Calculated properties

According to r2SCAN on HSE06 geometries, a chromium-for-germanium substitution in rutile GeO2 (charge +1, spin 1/2, about D2h symmetry, nucleus: Ge with 6 O at 1.87 to 1.96 Å, 3.46 Å from the atom with the most spin, mean of 4 alike) (remark: the sign means little, as η is near 1) has a quadrupole coupling eQVzz/h of ⁷³Ge of -19.0 MHz.